Simulation summary

Pb7SnS8 in Fm-3m; r2SCAN meta-GGA; volume: 26.4 Å³/atom
Sr2Lu2O5 in P4/mmm; r2SCAN meta-GGA (remark: doubtful); hole mass (harmonic mean over directions): 1.605 m_e
ordered PtCdSe0.5Te1.5 in I4/mmm; DFT (PBEsol); volume: 22.4 Å³/atom
ordered LiVSe1.5S0.5 in P3m1; optB88-vdW; mean electron effective mass: 1.02 m_e
AgGaSTe in Ima2, at a pressure of 4.5 GPa; DFT (PBEsol) (remark: doubtful: the gap is so narrow that the bands may be inverted); hole mass (harmonic mean over directions): 0.594 m_e
PbGeSi in P-3m1, (0001) in-plane biaxial strain of -1.2%; r2SCAN meta-GGA; strain normal to the (0001) plane: 3.374 %
TaNbRuCo3 in R3m, (11-20) in-plane biaxial strain of +2.4%; SCAN+rVV10; density of states within about 0.2 eV of the Fermi level: 0.889 states/eV per atom; spin polarisation near the Fermi level: 4.72 %; largest spin moment on one atom: 1.524 μB
wurtzite germanium carbide in P63mc; GW (G0W0@PBE); computed band gap: 3.14 eV
strontium zirconium selenide in Pnma, uniaxial strain ε = +0.5% along [001]; r2SCAN meta-GGA; longest distance from Sr to its first shell of neighbours: 3.483 Å; mean transverse strain: -0.171 %
CoNi in R-3m; PBEsol+DMFT; computed band gap: 0.00 eV
LaLuGeN2O2 in P3m1; DFT (PBEsol); formation energy: -1.79 eV/atom
Na2ZnSiSe4 in I-4, at a pressure of 2 GPa; DFT (PBEsol); elastic constant C44: 16.26 GPa
InAl2Sb3 in Imm2, +0.75% shear, axes [010] and [100]; DFT (PBEsol); computed band gap: 0.79 eV
PuIn2 in Cmmm, +2.25% biaxial strain in the (100) plane, other dimensions held; DFT (PBEsol) (remark: not the ground state); mean distance to the nearest neighbour: 3.036 Å; shortest distance from Pu to its first shell of neighbours: 3.222 Å; longest distance from Pu to its first shell of neighbours: 3.406 Å
CaS2C2O6F6 in R-3, -2.4% biaxial strain in the (0001) plane; PET-OMat-S+D3(BJ) (machine-learned potential); volume: 14.8 Å³/atom
ordered Cd0.125Mg0.875S0.75Se0.25 in P3m1, (0001) in-plane biaxial strain of +3%; MS0; mean electron effective mass: 0.33 m_e
CaGeTe2 in P4/mmm; DFT-LDA; mean electron effective mass: 0.11 m_e
Ni7Ga3 in C2/m; MACE-MPA-0 (machine-learned potential); shear modulus (Hill average): 67.64 GPa; Young's modulus (Hill average): 179.2 GPa; Poisson's ratio (Hill average): 0.324; longitudinal speed of sound in a polycrystal: 5.425 km/s; transverse speed of sound in a polycrystal: 2.767 km/s; elastic Debye temperature: 407.1 K
ordered GaP0.8As0.2 in R-3m, with the lattice vectors of In5P4As; DFT (PBEsol) (remark: doubtful); density of states within about 0.2 eV of the Fermi level: 0.572 states/eV per atom
CaPb2S3 in I4/mmm; HSE06 hybrid DFT; formation energy: -1.12 eV/atom
C8H7BrO2 in P-1; r2SCAN+D3(BJ); longest distance from C to its first shell of neighbours: 1.465 Å
Sr2Ca2SiGe in Imma, -1.5% biaxial strain in the (001) plane; DFT (PBEsol); volume: 29.9 Å³/atom
Ni2In3 in P-3m1, under uniaxial strain of +1.5% in the [11-20] direction, other dimensions fixed; SevenNet-0 (machine-learned potential); energy relative to the unstrained cell: 1.474 meV/atom; uniaxial stress, positive in tension: 1.728 GPa
HgAs2 in Pna21, with the lattice vectors of ZnAs2; DFT (PBEsol) (remark: doubtful); hole mass (harmonic mean over directions): 0.280 m_e